Computed values

tetragonal ZnMn2O3 in P-4m2 was studied in DFT-HSE06, where its maximum local moment m_max equals 4.00 μB, its saturation magnetisation μ_0M_s equals 0.00 T and its energy advantage of parallel spin alignment over the best alternative arrangement equals -189 meV per magnetic atom.
Within DFT-r2SCAN, tetragonal U2PtC2 in I4/mmm is found to have a maximum local moment m_max of 1.32 μB, a saturation magnetisation μ_0M_s of 0.47 T, a magnitude of the spin polarisation P at the Fermi energy of 35 % and an energy advantage of parallel spin alignment over the best alternative arrangement of 32 meV per magnetic atom.
monoclinic KFeTi2Se5 in P2_1/m was studied in DFT-r2SCAN, where its maximum local moment m_max equals 3.34 μB, its saturation magnetisation μ_0M_s equals 0.00 T, its magnitude of the spin polarisation P at the Fermi energy equals 0.0 % and its energy advantage of parallel spin alignment over the best alternative arrangement equals -17 meV per magnetic atom.
triclinic LiAlCrVO7 in P1 was studied in r2SCAN+U (remark: the magnetic order is undecided), where its maximum local moment m_max equals 0.83 μB, its saturation magnetisation μ_0M_s equals 0.10 T and its energy advantage of parallel spin alignment over the best alternative arrangement equals 0.5 meV per magnetic atom.
Within r2SCAN+U, rhombohedral BaCr2F12 in R-3 (remark: the magnetic order is undecided) is found to have a maximum local moment m_max of 0.87 μB, a saturation magnetisation μ_0M_s of 0.11 T and an energy advantage of parallel spin alignment over the best alternative arrangement of 0.0 meV per magnetic atom.
rhombohedral LiCuNi2O6 in R3 was studied in r2SCAN+rVV10, where its maximum local moment m_max equals 0.87 μB, its saturation magnetisation μ_0M_s equals 0.27 T and its energy advantage of parallel spin alignment over the best alternative arrangement equals 11 meV per magnetic atom.
Within DFT-r2SCAN, LaCoBeSi2 in I-4m2 is found to have a maximum local moment m_max of 1.17 μB, a saturation magnetisation μ_0M_s of 0.00 T, a magnitude of the spin polarisation P at the Fermi energy of 0.0 % and an energy advantage of parallel spin alignment over the best alternative arrangement of -43 meV per magnetic atom.
Within r2SCAN+U, tetragonal Cs2CdFeO4 in I-4 is found to have a maximum local moment m_max of 3.14 μB, a saturation magnetisation μ_0M_s of 0.00 T and an energy advantage of parallel spin alignment over the best alternative arrangement of -2 meV per magnetic atom.
Within r2SCAN+U, Ba5Mo2Tc2O15 in P-3m1 is found to have a maximum local moment m_max of 1.51 μB, a saturation magnetisation μ_0M_s of 0.00 T and an energy advantage of parallel spin alignment over the best alternative arrangement of -233.7 meV per magnetic atom.
Within r2SCAN+U, tetragonal Sr2NiTaO6 in I4/m (remark: the magnetic order is undecided) is found to have a maximum local moment m_max of 1.11 μB, a saturation magnetisation μ_0M_s of 0.00 T, a magnitude of the spin polarisation P at the Fermi energy of 0.0 % and an energy advantage of parallel spin alignment over the best alternative arrangement of 0.0 meV per magnetic atom.
orthorhombic Gd2Mn2I in Cmcm was studied in r2SCAN+rVV10, where its maximum local moment m_max equals 7.27 μB, its saturation magnetisation μ_0M_s equals 0.00 T and its magnitude of the spin polarisation P at the Fermi energy equals 0.0 %.
Within DFT-r2SCAN, MnVO3 in Cc is found to have a maximum local moment m_max of 3.76 μB, a saturation magnetisation μ_0M_s of 1.37 T, a magnitude of the spin polarisation P at the Fermi energy of 100 % and an energy advantage of parallel spin alignment over the best alternative arrangement of 14 meV per magnetic atom.
In experiments on CsMnF4 (phase not stated), the ordered moment is 4.04 μB (for Mn, 2.2 K, neutron powder diffraction). Within DFT-PBE, tetragonal CsMnF4 in P4/mbm is found to have a maximum local moment m_max of 3.19 μB, a saturation magnetisation μ_0M_s of 0.43 T and an energy advantage of parallel spin alignment over the best alternative arrangement of 0.0 meV per magnetic atom.
monoclinic NaCrPO4 in P2_1/m was studied in r2SCAN+U+rVV10, where its maximum local moment m_max equals 3.10 μB, its saturation magnetisation μ_0M_s equals 0.00 T and its energy advantage of parallel spin alignment over the best alternative arrangement equals -11 meV per magnetic atom.
Within r2SCAN+U, Pb5Mn2O9 in Cm (remark: the magnetic order is undecided) is found to have a maximum local moment m_max of 2.57 μB, a saturation magnetisation μ_0M_s of 0.00 T and an energy advantage of parallel spin alignment over the best alternative arrangement of 0.0 meV per magnetic atom.
monoclinic Cu4NiO5 in C2/m was studied in DFT-r2SCAN, where its maximum local moment m_max equals 1.55 μB, its saturation magnetisation μ_0M_s equals 0.00 T and its energy advantage of parallel spin alignment over the best alternative arrangement equals -66 meV per magnetic atom.
Within r2SCAN+U, monoclinic LiWF4 in P2/c is found to have a maximum local moment m_max of 1.44 μB, a saturation magnetisation μ_0M_s of 0.00 T and an energy advantage of parallel spin alignment over the best alternative arrangement of -28 meV per magnetic atom.
Within DFT-r2SCAN, cubic Ba2MgPuO6 in Fm-3m (remark: the magnetic order is undecided) is found to have a maximum local moment m_max of 2.03 μB and a saturation magnetisation μ_0M_s of 0.00 T.
Within r2SCAN+U, tetragonal Pb2MnF6 in I4/mmm is found to have a maximum local moment m_max of 4.16 μB, a saturation magnetisation μ_0M_s of 0.00 T and an energy advantage of parallel spin alignment over the best alternative arrangement of -28 meV per magnetic atom.
PbGd2Se4 in Fd-3m was studied in DFT-r2SCAN, where its maximum local moment m_max equals 6.99 μB, its saturation magnetisation μ_0M_s equals 0.00 T and its energy advantage of parallel spin alignment over the best alternative arrangement equals -1.5 meV per magnetic atom.
Within DFT-r2SCAN, CaCu5-type YFe5 in P6/mmm is found to have a maximum local moment m_max of 2.78 μB, a saturation magnetisation μ_0M_s of 1.58 T, a magnitude of the spin polarisation P at the Fermi energy of 65 % and an energy advantage of parallel spin alignment over the best alternative arrangement of 163 meV per magnetic atom.
tetragonal EuRe2Al4 in I4/mmm was studied in DFT-r2SCAN, where its maximum local moment m_max equals 6.69 μB, its saturation magnetisation μ_0M_s equals 0.69 T, its magnitude of the spin polarisation P at the Fermi energy equals 29 % and its energy advantage of parallel spin alignment over the best alternative arrangement equals 36 meV per magnetic atom.
Within DFT-r2SCAN, tetragonal K2AgCuF6 in P4/mmm (remark: the magnetic order is undecided) is found to have a maximum local moment m_max of 0.87 μB, a saturation magnetisation μ_0M_s of 0.00 T, a magnitude of the spin polarisation P at the Fermi energy of 0.0 % and an energy advantage of parallel spin alignment over the best alternative arrangement of -1 meV per magnetic atom.
Within DFT-r2SCAN, cubic Tc3AlC in Pm-3m is found to have a maximum local moment m_max of 0.35 μB, a saturation magnetisation μ_0M_s of 0.00 T, a magnitude of the spin polarisation P at the Fermi energy of 0.0 % and an energy advantage of parallel spin alignment over the best alternative arrangement of -11 meV per magnetic atom.
orthorhombic Sr2CoTcO5 in Pnma was studied in r2SCAN+U, where its maximum local moment m_max equals 2.41 μB, its saturation magnetisation μ_0M_s equals 0.00 T and its energy advantage of parallel spin alignment over the best alternative arrangement equals -155 meV per magnetic atom.
orthorhombic TaReCo in Imma was studied in DFT-PBE, where its maximum local moment m_max equals 0.83 μB, its saturation magnetisation μ_0M_s equals 0.00 T, its magnitude of the spin polarisation P at the Fermi energy equals 0.0 % and its energy advantage of parallel spin alignment over the best alternative arrangement equals -20 meV per magnetic atom.
Within DFT-r2SCAN, double perovskite Ba2ZnOsO6 is found to have a maximum local moment m_max of 0.89 μB, a saturation magnetisation μ_0M_s of 0.18 T, a magnitude of the spin polarisation P at the Fermi energy of 100 % and an energy advantage of parallel spin alignment over the best alternative arrangement of 22 meV per magnetic atom.
Experimentally, CrAs (F-43m) has a saturation magnetisation of 0.704 T (zincblende). Experimentally, CrAs (MnP type, Pnma) has an ordered moment of 1.67 μB (for Cr, double helix). zb-chromium arsenide was studied in DFT-r2SCAN, where its maximum local moment m_max equals 3.07 μB, its saturation magnetisation μ_0M_s equals 0.78 T, its magnitude of the spin polarisation P at the Fermi energy equals 100 % and its energy advantage of parallel spin alignment over the best alternative arrangement equals 259 meV per magnetic atom.
Within r2SCAN+rVV10, orthorhombic GdSeCl in Pmmn is found to have a maximum local moment m_max of 6.96 μB, a saturation magnetisation μ_0M_s of 0.00 T and an energy advantage of parallel spin alignment over the best alternative arrangement of -4 meV per magnetic atom.
tetragonal CoO2 (cobalt dioxide) in I4/m was studied in r2SCAN+rVV10, where its maximum local moment m_max equals 0.65 μB, its saturation magnetisation μ_0M_s equals 0.00 T and its energy advantage of parallel spin alignment over the best alternative arrangement equals -3 meV per magnetic atom.
triclinic Al3CrO6 in P-1 was studied in r2SCAN+U, where its maximum local moment m_max equals 2.40 μB, its saturation magnetisation μ_0M_s equals 0.00 T and its energy advantage of parallel spin alignment over the best alternative arrangement equals -31 meV per magnetic atom.
monoclinic Mn2FeO3 in C2/m was studied in r2SCAN+U, where its maximum local moment m_max equals 4.24 μB.